Formula; Space group; Case; Theory; Remark; Result
hydroxylated m-ZrO₂(1̄11) slab with 4.5 bridge-bonded OH per nm² of surface; -; "Co atom (bonded to 5 C and Co; one of 2 alike) of intact adsorbed dicobalt hexacarbonyl tert-butylacetylene, surface coverage 0.75 nm⁻²"; r2SCAN on r2SCAN+rVV10 geometries; at best metastable, as a reacted form is lower; "ground-state Bader charge of Co 0.55 e; range (max − min) of Co 2p3/2 shifts over like atoms in the initial-state approximation 0.15 eV"
amorphous Si₄O₅N₂ with one added Co atom; -; in the +3 charge state, mean over the most stable site of each cell; r2SCAN meta-GGA; "a learned potential made the glass; charge or spin leaves the guest in some cells"; "Bader charge of Co 1.23 e; total spin moment of the cell 3 Bohr magnetons"
pristine (1̄11) facet of m-HfO₂; -; Co atom (bonded to 7 C, and to Hf of the surface) of intact adsorbed CoCp(CO)2, surface coverage 0.76 nm⁻²; r2SCAN on r2SCAN+rVV10 geometries; -; "ground-state Bader charge of Co 0.52 e; final-state Bader charge of Co, including the core-hole charge 0.41 e; screening electrons gained by the adsorbate with the core hole (Bader count, which overstates charge transfer) 0.25"
Ni₂Al₃; P3̄m1; vacancy-mediated Co diffusion, on the Al sublattice, in a pair with one Al vacancy; r2SCAN meta-GGA; -; "Bader atomic charge of cobalt in the transition-state configuration -0.04 e; m_Co at the TS 1.95 Bohr magnetons; relaxation volume at the saddle point -5.1 Å³; closest Co-Ni contact in the saddle-point configuration 2.40 angstrom; closest Co-Al contact in the saddle-point configuration 2.68 angstrom"
extra cobalt atom in a low-density model of amorphous SiO₂; -; q = 0, mean over supercells; r2SCAN meta-GGA; "the glass is a bond-switching model; an electronic state is unsure"; "Bader net charge q_B of Co at the top of the migration barrier 0.21 e; total spin moment at the transition state (TS) of the hop 2 Bohr magnetons; shortest interatomic distance to Co at the migration transition state 2.21 angstrom; E_strain of the glass (transition state of migration) 0.26 eV"
IrAl; Pm-3m; Co migration by the vacancy mechanism, on Ir's site, paired with a vacancy of Ir; r2SCAN meta-GGA; -; "net atomic charge of Co from Bader analysis, lowest-energy state -0.88 e; local magnetic moment on Co in the most stable configuration 1.40 Bohr magnetons; ground-state relaxation volume -7.9 Å³; shortest Co–Al interatomic distance in the most stable configuration 2.52 angstrom; shortest Co–Ir interatomic distance in the most stable configuration 2.99 angstrom"
clean Co(0001) surface; -; "surface Co atom (bonded to 9 Co, and to Cl and Zr of the adsorbate; 0.1 Å above the adsorbate-free surface's top heavy atom; one of 2 alike) beside intact adsorbed ZrCl4, surface coverage 1.19 nm⁻²"; r2SCAN on r2SCAN+rVV10 geometries; -; "ground-state Bader charge of Co 0.11 e; final-state Bader charge of Co, including the core-hole charge 0.00 e; on-site spin magnetic moment μ_s of Co (ground state, no core hole) 1.85 Bohr magnetons; Co local spin moment in the core-ionized state 0.52 Bohr magnetons"
amorphous MgAl₂O₄ with one added Co atom; -; q = 0, mean over supercells; r2SCAN meta-GGA; "a learned potential made the glass; charge or spin leaves the guest in some cells"; "Bader net charge q_B of Co at the top of the migration barrier 0.35 e; total spin moment at the transition state (TS) of the hop 2 Bohr magnetons; shortest interatomic distance to Co at the migration transition state 2.02 angstrom; E_strain of the glass (transition state of migration) 1.94 eV"